subsurface interstitial S in stepped Rh(211), 1.4 S atoms/nm², lowest-energy site 2.15–4.3 Å below the surface / rev-vdW-DF2 (remark: this method missed its lab check on pure metals; metastable, as a structure with a displaced host atom lies lower) / absorption energy (S taken from gaseous H2S minus H2, negative if exothermic) 2.01 eV / energy relative to S on the surface 4.68 eV